First-principles data

compound, symmetry, method, remark, result
Am-Pd-Au compound Am4Pd3Au, Pmm2, r²SCAN, "One compound that might be among its lowest competing phases, Am10Pd21 (structure by analogy, space group C2/m, with 62 atoms in its primitive cell), went uncalculated, so the energy above the hull may be too low", E above hull 0.0 meV/atom
Fe2Pd8Ge (iron palladium germanide), C2/m, r²SCAN, -, Fe 3d orbital occupancy per atom 6.4; band center ε_3d − EF of occupied Fe states -4.01 eV; Pd 4d orbital occupancy per atom 9.3; band center ε_4d − EF of occupied Pd states -3.03 eV; Ge 4s orbital occupancy per atom 1.5; band center ε_4s − EF of occupied Ge states -9.12 eV